DFT results

| Crystal | Symmetry | System | Functional | Remark | Result |
|---|---|---|---|---|---|
| an N vacancy with added H near the interface of Si3N4 on the polar faces of GaN | - | 1.2 Å into the amorphous Si3N4 from interface 1, the Ga face, (0001), of GaN against Si3N4 | HSE06 | one site in one model | net magnetic moment (spin only) in charge state 0 0.00 μB; shortest interatomic distance from the H atom to a bonded neighbour, Si, charge state 0 1.458 Å; IAO charge of the H atom, charge state 0 -0.16 e |
| additional Ti atom in F-doped silica glass (SiOF) with 7% F | - | charge q = 0, average of all cells | HSE06 on r²SCAN geometries | not checked against measurements; the glass is a bond-switching model; charge or spin leaves the guest in some cells; a lower path may be missing | E_m for migration 10 Å away from the lowest-energy site 2.20 eV |
| F diffusion along the Σ17 (530)[001] symmetric tilt grain boundary in bcc Mo | - | - | r2SCAN | this method missed its lab check | segregation energy relative to the most stable site in bulk Mo (negative = favourable) -2.38 eV |
| pristine AlN (10-10) facet | - | Al atom (bonded to 2 C, and to N of the surface) of intact adsorbed AlEt3, adsorbed at an areal density of 1.08/nm² | HSE06 ΔSCF on r²SCAN+rVV10 geometries | not checked against measurements; partly dissociated, with a bond stretched by over 18%; at best metastable, as a reacted form is lower | shift in Al 2p3/2 binding energy from that of Al bonded to 3 C in triethylaluminium vapour -0.78 eV |
| free-standing (100) slab of tetragonal (P42/nmc) HfO2 with 8 cation layers | - | Miller indices refer to a 3.6 × 3.6 × 5.2 Å cell, 1 O per 37 Å² cell on each surface replaced by 2 F each | one-shot HSE06 on r²SCAN+rVV10 orbitals and geometries | not checked against measurements; it may have no barrier to the lower form; only metastable; the k-mesh can miss a band edge | ionisation potential averaged over the two faces 9.01 eV; E_vac − E_CBM averaged over both faces 2.92 eV |
| surface reaction CHCHCHCHCCHCH_ads → CHCHCCHCHCHC_ads + H_ads on NiSi(010) terminated by both Ni and Si atoms (axis convention b < a < c) | - | - | harmonic transition-state theory on r²SCAN+rVV10//rev-vdW-DF2 | the same calculation in rev-vdW-DF2 missed its lab check on barriers | lg(k_fwd/s⁻¹) at 200 °C 1.7; lg(k_fwd/s⁻¹) at 300 °C 3.7; lg(k_fwd/s⁻¹) at 400 °C 5.1 |
| Co | P63/mmc | step running along the [-12-10] direction on the (10-10) facet, (30-31) vicinal slab, no reconstruction, step height 1 layer, terrace width 11.9 Å, short first interlayer spacing on the terrace, second-lowest-energy step-edge termination (PBEsol), minimum coordination number 6 at Co | RPBE on rescaled PBEsol geometries | the same calculation in r2SCAN+rVV10 missed its lab check | step energy per repeat unit along the edge 551 meV; step energy per unit length 219.0 meV/Å |
| clean rutile SnO2(110) slab | - | ordered monolayer of the phosphonic acid C4H11O3P (R-PO(OH)2 → RPO3H* + H*, R = butyl, H* on a surface anion), 4.66 molecules per square nanometre, with 2 in the computational cell | rev-vdW-DF2 | this kind of calculation missed its lab check; sensitive to the slab's thickness; such tilts were far too large; not every molecule is bonded to the surface; protons moved, so the layer isn't quite the equation's product | mean tilt angle θ of the tails relative to the surface normal 35.5 ° |
| H/ZrN(100) with 9.5 H atoms nm⁻² adsorbed on the originally clean surface | - | reaction 1/2 H2(g) → H(surface), A = 0.84 nm² per surface cell | RPBE//r²SCAN+rVV10 | not checked against measurements | mean energy change of the reaction on going from zero to this coverage 0.11 eV; mean energy change of the reaction on going from 7.2 nm⁻² to this coverage 0.03 eV |
| initially bare β-Si3N4(10-10), then modified (2 N replaced by 3 O: 3.0 per nm²) | - | recoil ejection of SiO from the surface, kick along the outward normal to the group SiO as a whole with ligands that it shared with its neighbours, which has 2 Si-N, 1 Si-O and 1 O-Si bonds to the surface and whose Si lies 0.88 Å below the highest atom, 1.32 nm² cell at 0 K | r2SCAN | not checked against measurements | unrelaxed removal energy of neutral SiO (all atoms fixed) 13.86 eV |
| diamond(111), with one H on each top C atom, after adsorbing 1.1 HF per nm² | - | A = 0.88 nm² per surface cell | HSE06//r²SCAN+rVV10 | a rebuilt layer, which a real surface needn't reach; r2SCAN+rVV10 missed its lab check on level shifts; this coverage is unstable against its neighbours, or a lower structure was missed | E_vac(modified) − E_vac(unmodified), each relative to the potential deep in the slab 0.42 eV |
| zinc blende InP | F-43m | complex of a Si-for-In substitution and an O-for-P substitution, charge +1, spin 1/2, about Cs symmetry, nucleus: P with 4 In at 2.54 to 2.57 Å, 2.54 Å from the atom with the most spin, mean of 2 alike | PBEsol on HSE06 geometries | this charge is never the stable one | net unpaired spin inside the atomic Voronoi polyhedron 0.048 electrons |
| clean NiO(100) slab | - | etch step *OH + *OH → *O + H2O(g) (H2O forming from OH and a neighbouring OH; once the site has reacted with 2 HBr), A = 1.38 nm² per surface cell | ωB97M-V//r²SCAN+rVV10 | not checked against measurements; no Hubbard U; the initial surface may have a lower form | energy of reaction to the adsorbed products, desorption energy not included 1.54 eV |
| aqueous cleavage of the Si-O bond of Si(OH)2-O in the ring Si(OH)2O(SiH2O)4 (a cluster model of SiO2) by OH⁻ with N(CH3)4⁺ | - | associative route in 1 M pre-associated etchant with 3 extra explicit solvent waters | LC-ωPBE-D3(BJ)/SMD//B3LYP-D4 | this method missed its lab check | complexation free energy at 25 °C (reactant complex minus separated reactants) -35.5 kJ mol⁻¹; ΔG at 25 °C from the separated reactants to the first transition state (Si–O bond formation with hydrogen transfer) 35.0 kJ mol⁻¹; Gibbs free energy of the intermediate (adduct) relative to the separated reactants at 25 °C -11.1 kJ mol⁻¹; Gibbs energy at 25 °C of the second transition state, where the silicon–oxygen bond breaks, referenced to infinitely separated reactants 15.8 kJ mol⁻¹; product-complex free energy at 25 °C, referenced to the free reactants -30.3 kJ mol⁻¹ |
| solid Cr(C11H14)(CO)3 (C11H14 has SMILES CC1Cc2ccccc2C1C) | - | molecular crystal, P212121, Z = 4 (primitive cell) | r²SCAN-D4//rev-vdW-DF2 | the same calculation in rev-vdW-DF2 missed its lab check on differences between like compounds; melting and decomposition are ignored; this method overstates metal-organics' vapor pressures, on average over tenfold | log10 VP (Pa, 25 °C) -1.0; log10 VP (Pa, 50 °C) 0.4; log10 VP (Pa, 100 °C) 2.6; log10 VP (Pa, 150 °C) 4.2; T_sub at a vapor pressure of 1 Torr 362 K |
| a shorted capacitor of polar (Pca21) Hf0.5Zr0.5O2 (001) between W(110) electrodes | - | 8 cation planes thick, ordered alloy, bcc W strained to fit the film, abrupt single-domain model, polarization counted from cubic fluorite, with Ti in place of the metal of the electrode's first plane at its top interface | LDA on r²SCAN+rVV10 geometries | not checked against measurements | energy per unit area for upward polarization relative to downward 0.67 J/m2 |